Simulation summary

Ni8N (Fm-3m), spins alternating (001) planes by GGA-PBEsol -> density of states within about 0.2 eV of the Fermi level 1.393 states/eV per atom, spin polarisation near the Fermi level -41.17 %, largest spin moment on one atom 0.605 μB, energy relative to the ferromagnetic start 0.00 meV per Ni atom
Hf3Sn (Pm-3n), on the lattice of Ta3Sn by DFT-LDA -> density of states within about 0.2 eV of the Fermi level 1.040 states/eV per atom
In2Al3N3P2 (R3m, #160), fixed Ga2Al3N3P2 cell by r²SCAN -> density of states within about 0.2 eV of the Fermi level 0.078 states/eV per atom
TiCrP (P-62m) by DFT-LDA -> density of states within about 0.2 eV of the Fermi level 0.560 states/eV per atom